{"compound": "At4Ba4Pb", "system": "(001) slab, ≈11-Å-thick layer with the outermost At substituted by Br, indices in the ordered crystal's lattice basis", "method": "TASK", "E_vac − E_VBM [eV]": 2.2}
{"compound": "CaP4", "space_group": "P21/c", "system": "(0 1 0) facet, 5.2 Å thick layer", "method": "r2SCAN", "E_vac − E_VBM [eV]": 5.3}
{"compound": "CsRbOsO4", "space_group": "I-4", "system": "(100) surface, 6.6 Å film", "method": "HSE06", "E_vac − E_VBM [eV]": 4.3}
{"compound": "AsAuSr", "space_group": "P-6m2", "system": "(11-20) facet, 4.4 Å thick layer", "method": "optPBE-vdW", "E_vac − E_VBM [eV]": 3.7}